| Compound | Case | Functional | Remark | Arsenic-75 quadrupolar coupling constant C_Q [MHz] | Integrated spin magnetization in the atom's Voronoi volume [electrons] |
|---|---|---|---|---|---|
| GaAs | As on the Ga site next to Ga on the As site (AsGa–GaAs), charge +1, spin 1/2, about Cs symmetry, nucleus: As with 3 As at 2.47 Å and 1 Ga at 2.52 Å, part of the defect, 2.52 Å from the atom with the most spin | DD-PBE0 on HSE06 geometries | probably depends on the cell's size; sensitive to the k-mesh | -113 | 0.005 |